DFT results

Within MACE-MPA-0 (machine-learned potential), Al3CuNiRh in P4mm, #99 (remark: without LO-TO splitting) is found to have a highest phonon wavenumber at q = 0 (without LO–TO splitting) of 340 cm^-1.

Within DFT (PBEsol), KSe8 in I4/mmm, #139 is found to have a lowest ω_opt(Γ) (< 0 if imaginary) of -79.51 cm^-1.

Within HSE06 hybrid DFT, Ta3ZrGe2 in Fmm2, #42 is found to have a formation enthalpy of -0.5 eV/atom.

Within evGW@r2SCAN, ordered Mg0.25Cd0.5Hg0.25Se0.25Te0.75 in Cm, #8 is found to have a calculated energy band gap of 1.5 eV.